DFT results

Ca2MgTeO6 [No. 14]
functional: HSE06
calculated band gap: 5.19 eV